Q: What does scalar-relativistic CCSD(T) give for an isolated neutral La–Au atom pair (lowest-energy state found, with respect to the isolated atoms) (remark: not checked against measurements)?
A: The energy relative to the separated atoms at R = 1.6 Å is 22.62 eV, the energy relative to the separated atoms at R = 1.8 Å is 8.319 eV, the energy relative to the separated atoms at R = 2 Å is 1.928 eV, the energy relative to the separated atoms at R = 2.2 Å is -1.110 eV and the energy relative to the separated atoms at R = 2.4 Å is -2.552 eV.

Q: What does r2SCAN+rVV10 give for an inhibitor layer of phenol (bound by phenol → C6H5O* + H*, opening a bond of the surface) on amorphous Si₃N₄ film surface with NH₂ and NH site densities of 4.3 and 4.3 nm⁻², respectively (0.9 molecules per nm² in a 1.16 nm² surface cell) (remark: one patch of a glass that a learned potential made; sensitive to the site; the slab has a lower form)?
A: The slab E_HOMO (vacuum level = 0) is -4.76 eV and the conduction-band edge of the slab with respect to the vacuum level is -0.99 eV.

Task: estimate the PBE0-D3(BJ) result for gaseous TaEt2.
Answer: energy of the quartet relative to the doublet 2.1 kJ/mol

Task: estimate the rev-vdW-DF2 result for splitting of SiHOC(CH₃)(CHC(CH₃)(O))* on Ru(101̄1) into co-product adsorbates acetylacetonate (acac*) and SiH* (acac: acetylacetonate).
Answer: TS O···Si distance (bond cleavage) 2.37 Å, magnitude of the imaginary frequency at the transition state in the rigid-slab approximation 88 cm⁻¹, net Bader charge of the adsorbate at the transition state -0.53 e and ZPE(TS) − ZPE(reactant state) -0.03 eV

Task: estimate the RPBE//rev-vdW-DF2 result for the surface reaction BHI_ads → BH_ads + I_ads on single-crystal Mo(321) (remark: not checked against measurements).
Answer: reaction energy at infinite separation of the adsorbed species -1.67 eV

Q: What does PBEsol ΔSCF on r2SCAN+rVV10 geometries give for a Sn atom (bonded to 4 N, and to O of the surface) of intact adsorbed Sn(NMe2)4 on amorphous InGaZnO4 with 6.9 OH per nm² (coverage 0.86 per nm²) (remark: its lab check passed, but had no case like this; one small patch, and a learned potential made the glass; the surface is metastable, as it has a lower form; its calibration, in a metal, may not carry over; at best metastable, as a reacted form is lower)?
A: The binding energy Eb of the tin 3d5/2 level with respect to the vacuum level of the surface without adsorbates (calibrated to one measured line) is 491.54 eV.

Task: estimate the rev-vdW-DF2 result for the elementary step C₂H₅* + O* → C₂H₄* + OH* on Pt(111).
Answer: TS C···H distance (bond cleavage) 1.33 Å, hydrogen-oxygen distance in the activated complex (bond being formed) 1.47 Å, magnitude of the imaginary frequency at the transition state in the rigid-slab approximation 1115 cm⁻¹, net Bader charge of the adsorbate at the transition state -0.49 e and ZPE(TS) − ZPE(reactant state) -0.14 eV

Q: What does r2SCAN on PBEsol geometries give for randomly distributed H interstitials in Si₂W (I4/mmm) (concentration of 5.8 per 100 host sites)?
A: The approximate relative contribution of tungsten to the PDOS at EF is 66 %, the approximate relative contribution of silicon to the PDOS at EF is 34 % and the approximate relative contribution of hydrogen to the PDOS at EF is 0.0 %.